hexagonal Ni₇B₃ [P6₃mc] by r²SCAN → mass density 8.24 g/cm³, energy relative to competing phases 16 meV per atom, cohesive energy (E_coh) 5.34 eV/atom, N(EF) 0.50 per eV per atom